Simulation summary

evGW0@r2SCAN run on AlAsSiS (space group No. 156), 2D form, 3 layers finished: computed smallest direct gap = 2.398 eV
PBEsol run on La3SnO3 (space group No. 12), Bi-for-Sn substitution (Bi_Sn), 1 in 4 (remark: doubtful: the average over energy may be far from the value at the Fermi level itself, and can even change the other way) finished: density of states within about 0.4 eV of the Fermi level = 0.224 states/eV per atom
r2SCAN+D3(BJ) run on tetragonal Pt3Al (space group No. 127), Sc-for-Pt substitution (Sc_Pt) (site 3 of 3), 1 in 24 (remark: doubtful: a label or description may not fit the structure that was computed) finished: substitution energy = -2.34 eV
HSE06 run on MgC2 (space group No. 136), Se-for-Mg substitution (Se_Mg), 1 in 16 finished: lattice constant a = 3.955 Å, lattice constant c = 4.914 Å, mean distance from the doped site to its 2 nearest neighbours = 2.162 Å, change in volume per atom = 0.674 %
PBEsol run on TiCoAl2 (space group R3m), (11-20) surface, 8.5 Å film finished: density of states within about 0.2 eV of the Fermi level = 0.809 states/eV per atom
PBEsol run on Pb8Bi4I3Br (space group R-3m) finished: volume = 35.3 Å³ per atom
PET-OMat-S (machine-learned potential) run on Ru3Ir (space group P63/mmc), (10-10) surface, 9.3 Å film finished: surface energy = 2.86 J/m²
HSE06 run on Mg3Al2Se6 (space group No. 146) finished: computed widest gap near the Fermi level = 3.145 eV, computed gap between filled and empty levels = 3.145 eV
HSE06 run on W5Mo2 (space group R-3m), neutral W vacancy (next to 4 Mo and 4 W), 28-atom cell finished: density of states within about 0.4 eV of the Fermi level = 0.396 states/eV per atom
r2SCAN run on Ca2Fe2O4BrCl (space group No. 8) finished: volume = 16.9 Å³ per atom
SevenNet-0 (machine-learned potential) run on Fe2Ir (space group No. 12) (remark: doubtful: it relaxed to a cell whose proportions differ from the given one's by over 8%) finished: volume = 11.8 Å³ per atom
r2SCAN+SOC run on Ta8Nb2C5 (space group No. 2), neutral Ta on the Nb site (Ta_Nb), 30-atom cell finished: density of states within about 0.4 eV of the Fermi level = 0.242 states/eV per atom